When an O atom (bonded to 1 In, 1 Ga and 1 Zn; 3.71 Å from the defect) at an O vacancy holding one H (charge -1; as H on metal; the missing O was bonded to 2 In, 1 Ga and 1 Zn; nearest metals Zn at 2.1 Å, Ga at 2.2 Å, In at 2.6 Å, Ga at 3.2 Å and In at 3.2 Å) in InGaZnO4 in a low-density amorphous state at 4.75 g/cm³ is calculated with LAK on r²SCAN geometries (remark: such values missed their lab check; a learned potential made the glass; it may ionize in a larger cell; metals trap two of the electrons, and in HSE06 such forms are almost never as stable as charge +1; includes a lasting rearrangement of the glass), the nuclear quadrupole coupling constant C_Q of ¹⁷O is 4.53 MHz.
When the Br2-induced oxidation in water of the Ga–As linkage in a GaCl2(H2O)–AsH2 cluster representing GaAs (3 additional explicit water molecules, 1 M etchant, stepwise oxidation) is calculated with ωB97M-V/SMD//B3LYP-D4 (remark: this method missed its lab check; includes the metal's uptake of water; the metal may hold too few waters), the G(product complex) − G(separated reactants) at 25 °C is -198.3 kJ mol⁻¹.
When polar orthorhombic (Pca21) HfO2 with Sc on 9.38% of the cation sites and P on 9.38% of the cation sites (stress-free, one quasi-random Hf26Sc3P3O64 cell, single domain, axis 1 the long one and 3 along the polarization as counted from fluorite) is calculated with r²SCAN+rVV10 (remark: not checked against measurements), the piezoelectric strain coefficient d31 is -8.3 pm/V, the piezoelectric strain coefficient d32 is -4.5 pm/V, the piezoelectric strain coefficient d15 is -8.0 pm/V and the piezoelectric strain coefficient d24 is 7.7 pm/V.
When the solution-phase oxidation by HO2⁻ of the Ge–Si linkage in GeHF2–SiH3 (a cluster mimicking SiGe, with water as solvent) (3 additional explicit water molecules, 1 M etchant, stepwise oxidation) is calculated with ωB97M-V/C-PCM//B3LYP-D4 (remark: this method missed its lab check; ωB97M-V's barriers for Ge and SiGe are far above those from measured etch rates), the ΔG‡(25 °C, largest rise from reactants or any earlier minimum, incl. off-path) is 57.4 kJ mol⁻¹ and the log10 of the Eyring rate constant per bond (s⁻¹) at 25 °C and 1 M etchant is 2.7.